Calculated properties

VNbW2O10 in P4mm, neutral O vacancy defect (Va_O) (next to 1 V), 28-atom supercell, elemental reference states by r²SCAN+D3(BJ) (remark: doubtful: it includes the strain energy of another functional's geometry) → formation energy 3.26 eV
Y2PtZn5 in P2_1/m, neutral Zn vacancy defect (VZn) (7-fold site), 32-atom supercell, elemental reference states by hybrid DFT (HSE06) (remark: doubtful: it includes the strain energy of another functional's geometry) → formation energy 1.41 eV
GaAl5N3As3 in P1, neutral N vacancy defect (VN) (site 1 of 3), 24-atom supercell, elemental reference states by hybrid DFT (HSE06) (remark: doubtful: it includes the strain energy of another functional's geometry) → formation energy 2.53 eV
In3Se2S2 in R3m, neutral In self-interstitial (In_i), 28-atom supercell, elemental reference states by DFT (LDA) (remark: doubtful: it includes the strain energy of another functional's geometry) → formation energy -0.51 eV